Simulation summary

AlGaPt (F-43m) by r2SCAN => plasma frequency 8.39 eV, rms Fermi velocity 11.3 ×10⁵ m/s, resistivity times mean free path 8.15 ×10⁻¹⁶ Ω m²
TaCr3Ag2S8 (P2221) by r2SCAN => states at the Fermi level per eV per atom of its element (Ag 4d) 0.082, states at the Fermi level per eV per atom of its element (Cr 3d) 0.065, states at the Fermi level per eV per atom of its element (Ta 5d) 0.41, states at the Fermi level per eV per atom of its element (S 3p) 0.11
AlBa2Te4 (P21/m) by r2SCAN+rVV10 => plasma frequency 3.00 eV, rms Fermi velocity 13.4 ×10⁵ m/s, resistivity times mean free path 73.0 ×10⁻¹⁶ Ω m², lowest plasma frequency 0.10 eV, highest plasma frequency 5.20 eV, resistivity times mean free path along best axis 24.3 ×10⁻¹⁶ Ω m²
UCoTlSe3 (Cmcm) by r2SCAN+rVV10 shifted to the HSE06 gap => refractive index at 589 nm (along a) 3.49, refractive index at 589 nm (along b) 3.03, refractive index at 589 nm (along c) 3.87
NH4CsBr2 (I41/amd) by r2SCAN => energy of formation -0.91 eV/atom
C5H8CuO5 (P21/c) by r2SCAN+rVV10 => shear modulus 12.5 GPa, Young's modulus 32.0 GPa, Poisson ratio 0.29, density 2.16 g/cm³, hydrostatic bulk modulus 21.8 GPa, universal anisotropy index 5.0
LaTeO4F (C2/m) by r2SCAN => volume 18.6 Å³/atom
Sr3AsCl3 (Pm-3m) by r2SCAN+rVV10 => mean Bader basin volume (Sr) 19.7 Å³, mean Bader basin volume (As) 45.2 Å³, mean Bader basin volume (Cl) 37.5 Å³
C4H5N3O2 (P21/c) by r2SCAN+SOC => valence spin splitting 0.00 meV, valence spin splitting coefficient α 0.00 eV Å, conduction spin splitting 0.00 meV, conduction spin splitting coefficient α 0.00 eV Å
AgCu2PdCl8 (P2/m) by r2SCAN+U+rVV10 => energy of formation -0.63 eV/atom
Y3GeS2 (Immm) by r2SCAN => elastic constant (C44) 42.6 GPa, elastic constant (C55) 84.7 GPa, elastic constant (C66) 45.9 GPa
Ag2YCa (P4/mmm) by r2SCAN => volume 24.5 Å³/atom
NbCs2Br2Cl4 (I4/mmm) by r2SCAN+rVV10 => electron density of states mass 2.4 m_e, effective density of conduction states at 300 K 9.4e+19 per cm³, distance to the next conduction band of its spin 0.01 eV, distance to the conduction bottom of the other spin 0.44 eV, hole mass 2.2 m_e, hole density of states mass 1.3 m_e
Pd6La2B (P-3m1) by r2SCAN => electrons per atom (filled shells, La 5d) 2.1, band centre from the Fermi level (filled shells, La 5d) -3.12 eV, electrons per atom (filled shells, La 4f) 0.2, band centre from the Fermi level (filled shells, La 4f) -2.92 eV, electrons per atom (filled shells, Pd 4d) 9.2, band centre from the Fermi level (filled shells, Pd 4d) -3.52 eV
Cs2BiC2O6 (C2/m) by r2SCAN shifted to the HSE06 gap => calculated onset above band gap 0.02 eV, onset of direct absorption at 10 per μm 2.14 eV, direct absorption at 589 nm 0.00 per μm, efficiency of an ideal solar cell 0.5 μm thick by direct absorption 3.1 %
Y2HfO5 (Pnma) by r2SCAN => bulk over shear modulus 2.13, longitudinal sound speed 6.27 km/s, transverse sound speed 3.37 km/s, mean sound speed 3.77 km/s, Debye temperature 469 K, minimum lattice thermal conductivity 1.3 W/(m K)